Simulation summary

- breakdown of RuO(C6H6) already adsorbed on ruthenium (0001) into RuO* and C6H6*: harmonic transition-state theory on RPBE//rev-vdW-DF2 log10 of the forward rate constant in s⁻¹ (200 °C) 9.6, log10 of the forward rate constant in s⁻¹ (300 °C) 10.2, log10 of the forward rate constant in s⁻¹ (400 °C) 10.6, log10 of the backward rate constant in s⁻¹ (300 °C, per site at unit coverages) 2.8
- gas-phase dissociative electron attachment e⁻ + AlH(iBu) → Al(iBu) + H⁻: B2GP-PLYP-D3(BJ)//ωB97X-D3(BJ) (remark: not checked against measurements) thermochemical threshold energy at 0 K 1.50 eV
- NiZr4P in P4/mcc, crystal structure from r2SCAN: HSE product ρλ of resistivity and mean free path (constant mean free path, along a) 22.4 ×10⁻¹⁶ Ω m², product ρλ of resistivity and mean free path (constant mean free path, along c) 15.3 ×10⁻¹⁶ Ω m², product ρλ of resistivity and mean free path (constant mean free path, from the conductivity's mean over directions) 19.4 ×10⁻¹⁶ Ω m²
- amorphous Ta2O5 with 4.7 OH/nm², reaction [C2H5O]* + Hf(NMe2)4 → NMe2* + [C2H5O]Hf(NMe2)3 (Hf(NMe2)4 = tetrakis(dimethylamido)hafnium) at a full inhibitor layer of ethanol (bound by EtOH + OH* → C2H5O* + H2O; 4.7 per nm²), less one molecule per cell,, supercell area 1.27 nm², p_gas = 10 Pa: transition-state theory on HSE06-D3(BJ)//r2SCAN+rVV10 (remark: not checked against measurements; in the adsorbed product the ligand only bridges to the surface; no saddle was found; one patch of a glass that a learned potential made; the products lie above the transition state; the slab has a lower form; with estimated vibrations) log10 of the net rate per site in s⁻¹, ignoring competing reactions (150 °C) 4.1, log10 of the net rate per site in s⁻¹, ignoring competing reactions (250 °C) 4.0, log10 of the net rate per site in s⁻¹, ignoring competing reactions (350 °C) 3.9
- nickel monoaluminide (NiAl) in Pm-3m, H at a vacancy trap on the Al sublattice, 2 Ni and 2 Al around H, after a single Ni atom has migrated from its regular site to one normally occupied by Al: r²SCAN (remark: not checked against measurements; the lone vacancy reconstructs, with one Ni atom moved from its own site to a site of Al) binding energy of interstitial H to the vacancy (positive if they attract, without zero-point energy) 0.70 eV, binding energy of interstitial H to the vacancy (positive if they attract, with zero-point energy) 0.69 eV
- t-zirconium(IV) oxide, Cr interstitial defect, using elemental reference phases for the atomic chemical potentials: r2SCAN with HSE06 band edges (remark: a lower state may be missing; not checked against measurements) formation energy with Fermi level in mid gap 0.33 eV, most stable charge with Fermi level in mid gap 3 e
- isolated neutral Ne–Ba atom pair, positive sign corresponds to δ+ on Ba, lowest electronic state obtained: scalar-relativistic r2SCAN dipole moment (0.2 Å apart) 5.39 D, dipole moment (0.25 Å apart) 4.16 D, dipole moment (0.3 Å apart) 1.76 D, dipole moment (0.4 Å apart) -1.39 D, dipole moment (0.45 Å apart) -1.70 D, dipole moment (0.5 Å apart) 0.00 D
- ZnInGaO4 in R3m, Sc on Ga's site, ordered model, neutral, 1e20 defects/cm³: HSE06 (partly with r2SCAN force constants) + T-matrix and Boltzmann transport (remark: the same calculation in r2SCAN missed its lab check; the real, disordered material conducts heat much less well) mean phonon-defect scattering rate from the force-constant change alone (0.5 THz) 0.0010 ns⁻¹, mean phonon-defect scattering rate from the force-constant change alone (1 THz) 0.017 ns⁻¹, mean phonon-defect scattering rate from the force-constant change alone (1.5 THz) 0.096 ns⁻¹, mean phonon-defect scattering rate from the force-constant change alone (2 THz) 0.41 ns⁻¹, mean phonon-defect scattering rate from the force-constant change alone (3 THz) 12 ns⁻¹, mean phonon-defect scattering rate from the force-constant change alone (4 THz) 8.6 ns⁻¹